Simulation summary

DFT (LDA) predicts that cubic LiPtIn2 intermetallic in No. 225 has a density of states within about 0.4 eV of the Fermi level of 0.239 states/eV per atom. DFT-PBEsol gives Bi substituting for Zr in Zr3O in P6322 (1 in 18) a density of states within about 0.4 eV of the Fermi level of 0.697 states/eV per atom. HSE06+D3(BJ) gives phosphorus on the selenium site (P_Se) (site 3 of 7) in trigonal ordered ZrPtS0.5Se3.5 in No. 156 (1 in 21) a density of states within about 0.4 eV of the Fermi level of 0.097 states/eV per atom. HISS predicts that a neutral vacancy on the indium sublattice (V_In) in tetragonal iron nickel indium carbide (FeNi2InC) in No. 123 (30-atom cell) (remark: not the ground state) has a density of states within about 0.4 eV of the Fermi level of 0.273 states/eV per atom, a spin polarisation near the Fermi level of 2.61 %, a net spin moment of the cell of 17.05 μB and a largest spin moment on one atom of 3.167 μB. r2SCAN-L predicts that hexagonal manganese tungsten nitride (MnWN2) in No. 194 has a density of states within about 0.4 eV of the Fermi level of 0.417 states/eV per atom, a spin polarisation near the Fermi level of -12.78 % and a largest spin moment on one atom of 2.411 μB. optB86b-vdW gives yttrium on the calcium site (Y_Ca) (site 1 of 2) in tetragonal ordered CaIn0.5Ga0.5N in No. 99 (1 in 8) (remark: doubtful) a density of states within about 0.4 eV of the Fermi level of 0.112 states/eV per atom. DFT-r2SCAN gives tungsten on the niobium site (W_Nb) in CuAu-type NbIr (4.17% W) a density of states within about 0.4 eV of the Fermi level of 0.759 states/eV per atom. BEEF-vdW gives a neutral vacancy on the germanium sublattice (V_Ge) in tetragonal scandium niobium germanide (ScNbGe) in No. 139 (30-atom cell) a density of states within about 0.4 eV of the Fermi level of 0.898 states/eV per atom. DFT-r2SCAN predicts that strontium on the indium site (Sr_In) in cubic Pd3In intermetallic in No. 221 (1 in 8) has a density of states within about 0.4 eV of the Fermi level of 0.688 states/eV per atom. DFT-r2SCAN predicts that Ti substituting for Nb in Hf2NbSb in P4/mmm (1 in 8) has a density of states within about 0.4 eV of the Fermi level of 0.658 states/eV per atom. MGGAC predicts that a neutral Zr vacancy in Zr2Ta2MoC5 in C2/m (30-atom cell) has a density of states within about 0.4 eV of the Fermi level of 0.259 states/eV per atom. DFT-r2SCAN gives trigonal Ag3In4Sn intermetallic in No. 156 (remark: doubtful) a density of states within about 0.4 eV of the Fermi level of 0.355 states/eV per atom. DFT-PBEsol predicts that rhenium on the chromium site (Re_Cr) (12-fold site) in cubic chromium carbide (Cr23C6) in No. 225 (1 in 23) has a density of states within about 0.4 eV of the Fermi level of 0.835 states/eV per atom. DFT-HSE06 predicts that tantalum on the scandium site (Ta_Sc) (14-fold site) in tetragonal Sc3VRu4 intermetallic in No. 123 (1 in 12) has a density of states within about 0.4 eV of the Fermi level of 0.299 states/eV per atom. DFT-HSE06 gives a neutral Y vacancy in YRhInGa4 in P4/mmm (28-atom cell) a density of states within about 0.4 eV of the Fermi level of 0.279 states/eV per atom. DFT-HSE06 predicts that lanthanum on the neptunium site (La_Np) in fluorite-type neptunium dihydride (1 in 8) (remark: not the ground state; doubtful: the cells may be in different spin or electronic states, so their differences needn't come from the stated change) has a density of states within about 0.4 eV of the Fermi level of 0.177 states/eV per atom, a spin polarisation near the Fermi level of -25.79 %, a net spin moment of the cell of 29.93 μB and a largest spin moment on one atom of 3.211 μB. DFT-HSE06 gives A15 tungsten (remark: doubtful: the average over energy may be far from the value at the Fermi level itself, and can even change the other way) a density of states within about 0.4 eV of the Fermi level of 0.256 states/eV per atom. DFT-HSE06 predicts that tetragonal lanthanum iridium cobalt phosphide (LaIrCoP2) in No. 119 has a density of states within about 0.4 eV of the Fermi level of 0.327 states/eV per atom. r2SCAN+SOC gives barium on the strontium site (Ba_Sr) (site 1 of 2) in orthorhombic Sr2Cu intermetallic in No. 62 (1 in 16) a density of states within about 0.4 eV of the Fermi level of 0.839 states/eV per atom. r2SCAN+SOC gives tin on the germanium site (Sn_Ge) (4-fold site) in monoclinic calcium platinum germanide (Ca2PtGe2) in No. 12 (1 in 12) a density of states within about 0.4 eV of the Fermi level of 0.393 states/eV per atom. DFT (LDA) predicts that F substituting for O (3-fold site) in CaPt2AuO6 in C2/m (1 in 18) has a density of states within about 0.4 eV of the Fermi level of 0.310 states/eV per atom. AM05 predicts that nickel on the hafnium site (Ni_Hf) in tetragonal dihafnium silicide in No. 140 (6.25% Ni) has a density of states within about 0.4 eV of the Fermi level of 0.616 states/eV per atom. MS0 gives a neutral silver-on-aluminum antisite (Ag_Al) (site 1 of 3) in monoclinic YAg7Al5 intermetallic in No. 5 (26-atom cell) a density of states within about 0.4 eV of the Fermi level of 0.310 states/eV per atom. DFT-PBEsol predicts that a neutral hafnium self-interstitial (Hf_i) in hcp hafnium in No. 194 (36-atom cell) has a density of states within about 0.4 eV of the Fermi level of 0.929 states/eV per atom.